## Au3TaS3Te in R3m
DFT-PBEsol results
hole mass (harmonic mean over directions): 0.447 m_e
shear modulus (Hill average): 20.11 GPa
Young's modulus (Hill average): 51.33 GPa
elastic constant C11: 69.42 GPa
elastic constant C12: 25.13 GPa